r2SCAN+rVV10 predicts that PNF$_2$ (space group Cmc2$_1$, No. 36) has an energy of formation of -1.96 eV/atom. r2SCAN+U gives a random alloy of LuNi0.75Rh0.25O3 (space group Pnma) an energy of formation of -2.49 eV/atom. DFT (r2SCAN) predicts that L10 ZnPt has an energy of formation of -0.63 eV/atom. r2SCAN+U predicts that a random alloy of LaRh$_{0.75}$V$_{0.25}$O$_3$ (space group Pnma, No. 62) has an energy of formation of -2.68 eV/atom. DFT (r2SCAN) gives a random alloy of Cu$_2$Zn$_{0.375}$Mg$_{0.625}$SiS$_4$ (space group Pmn2$_1$, No. 31) an energy of formation of -0.78 eV/atom. DFT (r2SCAN) predicts that stannite-type FeCu$_2$GeSe$_4$ has an energy of formation of -0.33 eV/atom. r2SCAN+rVV10 gives VTi$_2$Se$_6$ (space group C2/m, No. 12) an energy of formation of -1.14 eV/atom. r2SCAN+rVV10 predicts that a random alloy of PtS$_{1.257}$Se$_{0.743}$ (space group P$\bar{3}$m1, No. 164) has an energy of formation of -0.44 eV/atom. DFT (r2SCAN) predicts that a random alloy of Ti$_{0.75}$Al$_{0.25}$B$_2$ (space group P6/mmm, No. 191) has an energy of formation of -0.82 eV/atom. r2SCAN+rVV10 predicts that molybdenum sulfide selenide (MoSeS) (space group P$\bar{3}$m1, No. 164) has an energy of formation of -0.86 eV/atom. DFT (r2SCAN) predicts that a random alloy of Sc$_5$Si$_{2.25}$Ga$_{0.75}$ (space group P6$_3$/mcm, No. 193) has an energy of formation of -0.76 eV/atom. r2SCAN+rVV10 gives DyCsS$_4$ (space group P4/nbm, No. 125) an energy of formation of -1.48 eV/atom. DFT (r2SCAN) gives V$_2$Ba$_3$O$_3$S$_4$ (space group P6$_3$, No. 173) an energy of formation of -2.42 eV/atom. r2SCAN+rVV10 gives NbHf$_2$Te$_2$ (space group I4/mmm, No. 139) an energy of formation of -0.69 eV/atom. DFT (r2SCAN) gives a random alloy of SrGe$_{0.25}$Si$_{0.75}$O$_3$ (space group C2/c, No. 15) an energy of formation of -3.08 eV/atom. r2SCAN+rVV10 gives alphaII-vanadium oxyphosphate an energy of formation of -2.46 eV/atom. When VO(PO4) (phase not stated) is measured, the formation enthalpy is -1658.5 kJ/mol (298 K). r2SCAN+U predicts that a random alloy of Zn$_{0.875}$Ni$_{0.125}$TiO$_3$ (space group R$\bar{3}$, No. 148) has an energy of formation of -2.64 eV/atom. r2SCAN+rVV10 predicts that Hg$_2$MgTe$_3$ (space group Cc, No. 9) has an energy of formation of -0.44 eV/atom. r2SCAN+rVV10 gives a random alloy of Ba$_{0.743}$Pb$_{0.257}$Se (space group Fm$\bar{3}$m, No. 225) an energy of formation of -1.94 eV/atom. DFT (r2SCAN) gives a random alloy of LuHoGe2O7 (space group P41212) an energy of formation of -2.85 eV/atom. r2SCAN+rVV10 gives AlPS4 (space group C2/m) an energy of formation of -0.68 eV/atom. r2SCAN+rVV10 predicts that a random alloy of GaSe$_{0.75}$Te$_{0.25}$ (space group P6$_3$/mmc, No. 194) has an energy of formation of -0.60 eV/atom. DFT (r2SCAN) predicts that La2SiO4Se (space group Pbcm) has an energy of formation of -3.34 eV/atom. r2SCAN+rVV10 predicts that a random alloy of Sn$_{0.133}$Pb$_{0.867}$Se (space group Fm$\bar{3}$m, No. 225) has an energy of formation of -0.64 eV/atom. r2SCAN+rVV10 predicts that Ag$_2$SbF$_8$ (space group C2/m, No. 12) has an energy of formation of -1.96 eV/atom. DFT (r2SCAN) gives a random alloy of Mo$_{0.25}$Cr$_{0.75}$ (space group Im$\bar{3}$m, No. 229) an energy of formation of 0.09 eV/atom. r2SCAN+rVV10 predicts that a random alloy of Ge0.938Ag0.062S (space group Pnma) has an energy of formation of -0.25 eV/atom. DFT (r2SCAN) predicts that a random alloy of Sc$_2$GeSiO$_7$ (space group C2/m, No. 12) has an energy of formation of -3.10 eV/atom. DFT (r2SCAN) predicts that Sc$_6$BiS$_4$ (space group Cmcm, No. 63) has an energy of formation of -1.71 eV/atom. DFT (r2SCAN) gives a random alloy of IrAl0.733Y0.267 (space group Pm-3m) an energy of formation of -0.86 eV/atom. r2SCAN+rVV10 predicts that NbSe$_2$I$_2$ (space group C2/m, No. 12) has an energy of formation of -0.68 eV/atom. r2SCAN+U gives a random alloy of YFe$_{0.75}$V$_{0.25}$O$_3$ (space group Pnma, No. 62) an energy of formation of -2.97 eV/atom.